First-principles data

crystal, space group, case, method, remark, net magnetization [Bohr magnetons per atom]
tetragonal Ni6FeGe, P4/mmm, "under uniaxial strain of +1.6% in the [001] direction, other dimensions fixed", GGA-PBEsol, -, 0.67
trigonal Al3Mn4Ti2, P-3m1, -, MN15-L, doubtful, 0.96
tetragonal GaNi9Sc2, P4/mmm, -, HSEsol, -, 0.20
trigonal NiCo7Ir2, P3m1, at 5 gigapascals, LDA, -, 1.10